Computed values

compound & space group & functional & result \\
\hline
Na$_{3}$Ga(SO$_{4}$)$_{3}$ & #148 & DFT-r2SCAN & absolute value of eQV_zz/h at the sulfur nucleus 5.35 MHz; highest-frequency S NQR line 3.05 MHz \\
La$_{4}$MgIn$_{2}$ & #166 & DFT-r2SCAN & absolute value of eQV_zz/h at the indium nucleus 24.7 MHz; highest-frequency In NQR line 4.12 MHz \\
Ca$_{3}$InGa$_{2}$ & #123 & DFT-r2SCAN & absolute value of eQV_zz/h at the gallium nucleus 2.27 MHz; highest-frequency Ga NQR line 1.14 MHz \\
ScGa$_{2}$ & #191 & DFT-r2SCAN & absolute value of eQV_zz/h at the gallium nucleus 16.2 MHz; highest-frequency Ga NQR line 8.12 MHz \\
VCrNi6 & Amm2 & DFT-r2SCAN & absolute value of eQV_zz/h at the chromium nucleus 1.80 MHz; highest-frequency Cr NQR line 1.02 MHz \\
Cs$_{2}$PtI$_{4}$Br$_{2}$ & #139 & r²SCAN+rVV10 & absolute value of eQV_zz/h at the iodine nucleus 1367 MHz; highest-frequency I NQR line 410 MHz; electric field gradient V$_{zz}$ at Br 56.3 ×10²¹ V/m²; quadrupole asymmetry parameter for bromine 0.00; absolute value of eQV_zz/h at the bromine nucleus 420 MHz; highest-frequency Br NQR line 210 MHz \\
CsRbCdGe & Amm2 & DFT-r2SCAN & absolute value of eQV_zz/h at the rubidium nucleus 7.99 MHz; highest-frequency Rb NQR line 4.00 MHz; electric field gradient V$_{zz}$ at Cd -26.2 ×10²¹ V/m²; quadrupole asymmetry parameter for cadmium 0.27 \\
MgMnV(PO$_{4}$)$_{2}$F$_{2}$ & #2 & r²SCAN+U & absolute value of eQV_zz/h at the manganese nucleus 47.7 MHz; highest-frequency Mn NQR line 14.2 MHz; electric field gradient V$_{zz}$ at V -2.87 ×10²¹ V/m²; quadrupole asymmetry parameter for vanadium 0.38; absolute value of eQV_zz/h at the vanadium nucleus 3.60 MHz; highest-frequency V NQR line 0.761 MHz \\